Computed values

A neutral vacancy on the chlorine sublattice (V$_{\mathrm{Cl}}$) (site 3 of 3) in a sheet of Nb$_{3}$TeCl$_{7}$ (cell size N$_{atoms}$ = 33) was studied in r2SCAN (remark: doubtful), where its ionisation energy equals 5.36 eV.
A film, in (010) orientation, of CrPt$_{5}$ (roughly 12 angstroms thick) was studied in r2SCAN, where its theoretical band gap E$_{g}$ equals 0.00 eV.
Within HSE06, the (0 1 0) surface plane of BaAuSbTe$_{3}$ (P2$_{1}$/m, no. 11) (4.4-Å-thick slab) is found to have a surface energy of 0.23 J m-2.
Hf$_{2}$TiPt$_{2}$NiAl$_{3}$ (Amm2, no. 38) was studied in BLYP, where its mean atomic volume equals 17.1 Å³/atom.